| Crystal | Case | Theory | Remark | Result |
|---|---|---|---|---|
| aqueous Si(OSiH$_{3}$)(OH)$_{2}$-OSiH$_{3}$ + HCl reaction (Si–O cleavage, SiO$_{2}$ cluster model) | 3 further explicit waters, etchant at 1 mol/L, its parts already together, associative path | r2SCAN-D4/SMD//B3LYP-D4 | this method missed its lab check; the change with temperature is unreliable | log10 of the pseudo-first-order Eyring rate constant per bond in s⁻¹ at 80 °C and 1 mol/L preassociated etchant -2.5 |
| Si-C bond breaking by HF$_{2}$⁻ in the water-solvated Si(CH$_{3}$)$_{2}$(OH)-CH$_{3}$ cluster model of a low-permittivity organosilicate | 3 further explicit waters, etchant at 1 mol/L, direct path with no adduct | PBE0-D3(BJ)/SMD//B3LYP-D4 | this method missed its lab check; the change with temperature is unreliable; B3LYP-D4 and ωB97M-V disagree, so the saddle may be misplaced | common logarithm of the transition-state theory (TST) rate per bond per second in 1 molar etchant at 80 °C -13.7 |
| HF-induced Si–H bond rupture in SiH$_{3}$-H in aqueous media | 3 further explicit waters, etchant at 1 mol/L, associative path | ωB97M-V/C-PCM//B3LYP-D4 | this method missed its lab check; the change with temperature is unreliable | common logarithm of the transition-state theory (TST) rate per bond per second in 1 molar etchant at 80 °C -2.3 |
| breaking of the Zr-O bond in a cluster model of ZrO$_{2}$, Zr(OH)$_{2}$F-OZr(OH)$_{3}$, on reaction with OH⁻ in the aqueous phase | 3 further explicit waters, etchant at 1 mol/L, hydrolysis | LC-ωPBE-D3(BJ)/SMD//B3LYP-D4 | this method missed its lab check; the change with temperature is unreliable; the metal has fewer neighbors than in many solids, so may react far more easily than its film; the metal may hold too few waters; ωB97M-V's barriers on metals are below measured ones; forms with a further bridge, which can be much lower, were left out | common logarithm of the transition-state theory (TST) rate per bond per second in 1 molar etchant at 80 °C 4.4 |